First-principles data

monoclinic MgCdSSe [Cm], neutral Mg vacancy (next to 3 S and 1 Se), 36-atom cell, from the pure elements by hybrid DFT (HSE06) (remark: doubtful: it includes the strain energy of another functional's geometry) => energy of formation 6.4 eV
orthorhombic ScTiCu$_4$Al$_2$ [Fddd], neutral Ti antisite on the Al site, 32-atom cell, from the pure elements by DFT (r2SCAN) => energy of formation 1.9 eV
tetragonal La$_2$Y$_2$O [P4/mmm], neutral Y interstitial, 30-atom cell, from the pure elements by r2SCAN+rVV10 => energy of formation 3.8 eV
triclinic H$_2$Pb$_3$O$_3$I$_2$ [P$\bar{1}$], neutral H vacancy, 40-atom cell, from the pure elements by r2SCAN+rVV10 => energy of formation 2.2 eV
orthorhombic Fe$_5$Co$_5$PtNi [Imm2], neutral Fe vacancy (site 4 of 5), 24-atom cell, from the pure elements by PET-OMat-S (machine-learned potential) => energy of formation 1.8 eV
Ga6AlAsSb6 [R3m], neutral Sb-on-Ga antisite (site 2 of 6), 42-atom cell, from the pure elements by DFT-PBEsol => energy of formation 1.8 eV
tetragonal Hf$_2$NbAg [P4/mmm], neutral Hf vacancy, 32-atom cell, from the pure elements by hybrid DFT (HSE06) (remark: doubtful: it includes the strain energy of another functional's geometry) => energy of formation 2.5 eV
tetragonal CdZn$_2$Se$_3$ [I$\bar{4}$m2], neutral Cd interstitial, 30-atom cell, from the pure elements by DFT-PBEsol => energy of formation 2.5 eV
monoclinic Fe$_2$Pt$_4$Ni$_5$ [C2/m], neutral Pt vacancy (next to 1 Fe, 7 Ni and 4 Pt), 33-atom cell, from the pure elements by DFT-PBEsol => energy of formation 1.8 eV
Pb7Se4Te3 [Immm], neutral H interstitial, 28-atom cell, from the pure elements by r2SCAN+SOC (remark: doubtful: it includes the strain energy of another functional's geometry) => energy of formation 1.1 eV
rhombohedral GaAl$_3$P$_2$As$_2$ [R3m], neutral P antisite on the Al site (next to 3 As and 1 P), 32-atom cell, from the pure elements by AM05 (remark: doubtful: it includes the strain energy of another functional's geometry) => energy of formation 2.4 eV
monoclinic Sc$_6$Se$_5$S [C2/m], neutral S interstitial, 36-atom cell, from the pure elements by hybrid DFT (HSE06) (remark: doubtful: it includes the strain energy of another functional's geometry) => energy of formation 1.9 eV